Computed values

* Ba2ZrTiO6 (Fm-3m), Ti_i (q = 0) center, supercell of 40 atoms: SCAN+rVV10 (remark: doubtful: the moment doesn't fit the electron count, so bands are partly filled on this k-mesh) net spin moment of the cell 3.111 μB, largest spin moment on one atom 1.635 μB
* Fe2AlB2 MAB phase, Zn_Al center, with 20% zinc: DFT-r2SCAN density of states within about 0.4 eV of the Fermi level 0.262 states/eV per atom, spin polarisation near the Fermi level 17.38 %, net spin moment of the cell 13.99 μB, largest spin moment on one atom 1.520 μB